{"formula": "PbAg3F6", "sg": "Cmmm", "xc": "DFT-r2SCAN", "density [g/cm³]": 6.26, "energy above competing phases [meV/atom]": 46, "cohesive energy [eV/atom]": 3.25}
{"formula": "NbTmCa2O6", "sg": "Imm2", "xc": "DFT-r2SCAN", "volume [Å³ per atom]": 14.1}
{"formula": "In3ScS6", "sg": "R3", "xc": "derived from AMSET without the carriers' screening of phonons (r²SCAN's bands fitted to HSE06's, with spin-orbit coupling), and from the phonons' Boltzmann equation (r²SCAN+rVV10)", "peak figure of merit with electrons at 900 K for the lattice scaled from 300 K": 0.342}
{"formula": "InScTe3", "sg": "Pnma", "case": "(001) surface", "xc": "DFT-r2SCAN", "ionization potential [eV]": 5.18}
{"formula": "MoYO3", "sg": "Pnma", "xc": "r²SCAN+U", "remark": "without scattering by spins", "lattice thermal conductivity along a at 300 K by the Boltzmann equation in r2SCAN+U [W/(m K)]": 2.25, "lattice thermal conductivity along b at 300 K by the Boltzmann equation in r2SCAN+U [W/(m K)]": 2.06, "lattice thermal conductivity along c at 300 K by the Boltzmann equation in r2SCAN+U [W/(m K)]": 1.67, "lattice thermal conductivity in its best direction at 300 K by the Boltzmann equation in r2SCAN+U [W/(m K)]": 2.25, "mean lattice thermal conductivity with one isotope of each element at 300 K by the Boltzmann equation in r2SCAN+U [W/(m K)]": 2.00}
{"formula": "V2GaO4", "sg": "I4_1/amd", "xc": "r²SCAN+U", "density [g/cm³]": 5.32, "energy above competing phases [meV/atom]": -44, "states at Fermi level [per eV per atom]": 0.13}
{"formula": "Cr2Ti2C3", "sg": "R-3m", "xc": "DFT-r2SCAN", "volume [Å³ per atom]": 10.5}
{"formula": "GaCoMn", "sg": "I4mm", "xc": "r²SCAN, from the optical spectrum", "plasma energy of the free electrons [eV]": 5.80}
{"formula": "P4Se3", "sg": "Pnma", "xc": "r²SCAN+D4", "volume [Å³ per atom]": 26.9}
{"formula": "PaPt3", "sg": "P63/mmc", "xc": "DFT-r2SCAN", "bulk modulus [GPa]": 219}
{"formula": "BiPd2Po", "sg": "P-6m2", "xc": "DFT-r2SCAN", "net magnetic moment [μB per atom]": 0.00}
{"formula": "ordered Mg0.5Cd0.5Se", "sg": "Pna2_1", "case": "(320) surface", "xc": "r²SCAN+rVV10", "surface energy [J/m²]": 0.52}